Computed values

Crystal & Space group & Case & Theory & Density of states within about 0.2 eV of the Fermi level [states/eV per atom] & Spin polarisation near the Fermi level [%] & Largest spin moment on one atom [μB] \\
\hline
FeReAs & P-62m & at 2.5 GPa & DFT (PBEsol) & 0.720 & 22.43 & 0.326 \\